Simulation summary

Crystal, Case, Functional, Remark, "Electron-impact ionization rate coefficient (Maxwellian electrons, kT = 2 eV) [m³/s]", "Electron-impact ionization rate coefficient (Maxwellian electrons, kT = 3 eV) [m³/s]", "Electron-impact ionization rate coefficient (Maxwellian electrons, kT = 5 eV) [m³/s]", "Electron-impact ionization rate coefficient (Maxwellian electrons, kT = 10 eV) [m³/s]"
gaseous RuClBr2, name: dibromochlororuthenium, binary-encounter-Bethe (BEB) theory on Hartree-Fock orbitals with an ωB97M-V threshold, not checked against measurements; Hartree-Fock's electronic state may differ from DFT's, 3.2e-16, 2.9e-15, 2e-14, 1.1e-13
gaseous Sb(OMe)3, name: trimethoxoantimony, binary-encounter-Bethe (BEB) theory on Hartree-Fock orbitals with an ωB97M-V threshold, not checked against measurements, 2.5e-16, 2.3e-15, 1.7e-14, 9.8e-14
gaseous W(CO)4(NH3), name: amminetetracarbonyltungsten, binary-encounter-Bethe (BEB) theory on Hartree-Fock orbitals with an ωB97M-V threshold, not checked against measurements; Hartree-Fock's electronic state may differ from DFT's, 1.4e-15, 7.1e-15, 3.2e-14, 1.4e-13
gaseous H2NCH2CH2NH2, name: ethylenediamine, binary-encounter-Bethe (BEB) theory on Hartree-Fock orbitals with an ωB97M-V threshold, not checked against measurements, 2.6e-16, 2e-15, 1.3e-14, 6.7e-14
gaseous ScCl2(OMe), name: dichloro(methoxo)scandium, binary-encounter-Bethe (BEB) theory on Hartree-Fock orbitals with an ωB97M-V threshold, not checked against measurements; Hartree-Fock's electronic state may differ from DFT's, 2.2e-16, 2.2e-15, 1.6e-14, 9.1e-14
gaseous SiFClI, name: chlorofluoroiodosilyl radical, binary-encounter-Bethe (BEB) theory on Hartree-Fock orbitals with an ωB97M-V threshold, not checked against measurements, 3.9e-16, 2.9e-15, 1.8e-14, 8.7e-14
gaseous LiI, name: lithium iodide, binary-encounter-Bethe (BEB) theory on Hartree-Fock orbitals with an ωB97M-V threshold, not checked against measurements, 1.3e-15, 7.2e-15, 3.1e-14, 1.1e-13
gaseous TaF5(NHMe2), name: (dimethylamine)pentafluorotantalum, binary-encounter-Bethe (BEB) theory on Hartree-Fock orbitals with an ωB97M-V threshold, not checked against measurements; Hartree-Fock's electronic state may differ from DFT's, 4.9e-17, 7e-16, 7.6e-15, 6.1e-14
gaseous SnMe4, name: tetramethyltin, binary-encounter-Bethe (BEB) theory on Hartree-Fock orbitals with an ωB97M-V threshold, not checked against measurements, 5.4e-16, 4e-15, 2.5e-14, 1.2e-13
gaseous Sc(NH2)3, name: triamidoscandium, binary-encounter-Bethe (BEB) theory on Hartree-Fock orbitals with an ωB97M-V threshold, not checked against measurements; Hartree-Fock's electronic state may differ from DFT's, 4.3e-16, 3.1e-15, 1.8e-14, 8.5e-14
gaseous Ni(allyl), name: (allyl)nickel, binary-encounter-Bethe (BEB) theory on Hartree-Fock orbitals with an ωB97M-V threshold, not checked against measurements; its ionization threshold is unsure; Hartree-Fock's electronic state may differ from DFT's, 1.1e-15, 5.1e-15, 2.2e-14, 8.5e-14
gaseous Cu(acac)(PF3), name: (acetylacetonato)(trifluorophosphine)copper, binary-encounter-Bethe (BEB) theory on Hartree-Fock orbitals with an ωB97M-V threshold, not checked against measurements; Hartree-Fock's electronic state may differ from DFT's, 4.2e-16, 2.9e-15, 1.9e-14, 1.1e-13
gaseous BiPh3, name: triphenylbismuth, binary-encounter-Bethe (BEB) theory on Hartree-Fock orbitals with an ωB97M-V threshold, not checked against measurements, 2e-15, 1.3e-14, 6.9e-14, 3.2e-13
gaseous IrOI, name: iodooxoiridium, binary-encounter-Bethe (BEB) theory on Hartree-Fock orbitals with an ωB97M-V threshold, not checked against measurements; its ionization threshold is unsure; Hartree-Fock's electronic state may differ from DFT's; a ground state's spin is unsure; spin-contaminated, 3.8e-16, 2.9e-15, 1.8e-14, 8.4e-14
gaseous CoH(CO), name: carbonylhydridocobalt, binary-encounter-Bethe (BEB) theory on Hartree-Fock orbitals with an ωB97M-V threshold, not checked against measurements; Hartree-Fock's electronic state may differ from DFT's, 2.9e-16, 1.9e-15, 1e-14, 4.6e-14
gaseous W(iPr)F5, name: pentafluoro(isopropyl)tungsten, binary-encounter-Bethe (BEB) theory on Hartree-Fock orbitals with an ωB97M-V threshold, not checked against measurements; Hartree-Fock's electronic state may differ from DFT's, 8.9e-17, 1e-15, 9.3e-15, 6.8e-14